* ordered Sn₂Se₁.₅S₁.₅ in P2/m: MACE-MPA-0 (machine-learned potential) (remark: doubtful: it includes the strain energy of another functional's geometry) Sn₂Se₃–Sn₂S₃ mixing energy (R-3m endmembers as reference) 0.081 meV atom⁻¹